DFT results

## Ruddlesden-Popper Sr5Ti4O13 with 1 Pb for Sr in 2 formula units, stress-free, space group P1, the ideal Ruddlesden-Popper cell's axes a ≤ b
DFT (PBEsol) results
remark: not checked against measurements; includes local shifts around the defects
mean polar off-centring of titanium along the a axis: 0.014 angstrom
average polar displacement of Ti along b: 0.016 angstrom
site-averaged Ti polar displacement δ_c: 0.007 angstrom

## 8-formula-unit perovskite BaTiO3 cell containing 2 Gd in place of Ba and 1 vacant Ba site, zero-stress geometry in P4mm, lowest-energy atomic arrangement found, axes chosen so that a_pc ≤ b_pc ≤ c_pc
DFT (PBEsol) results
remark: not checked against measurements; functionals give different forms of the perovskite cell; includes local shifts around the defects
mean polar off-centring of titanium along the a axis: 0.000 angstrom
average polar displacement of Ti along b: 0.000 angstrom
site-averaged Ti polar displacement δ_c: 0.292 angstrom

## rutile TiO2 with 1 In for Ti and 1 V for Ti in 16 formula units, lowest arrangement found, stress-free, space group Cm, the ideal rutile cell's axes a ≤ b
DFT (PBEsol) results
remark: not checked against measurements; undoped rutile TiO2 comes out much too soft; includes local shifts around the defects
mean polar off-centring of titanium along the a axis: 0.008 angstrom
average polar displacement of Ti along b: 0.008 angstrom
site-averaged Ti polar displacement δ_c: 0.077 angstrom

## anatase cell of 16 TiO2 units with yttrium replacing 1 of the titanium atoms and 1 Li in the interstices, relaxed to zero stress, lowest-energy configuration sampled, SG P1, axes as in ideal anatase, a ≤ b
DFT (PBEsol) results
remark: not checked against measurements; includes local shifts around the defects
mean polar off-centring of titanium along the a axis: 0.012 angstrom
average polar displacement of Ti along b: 0.010 angstrom
site-averaged Ti polar displacement δ_c: 0.000 angstrom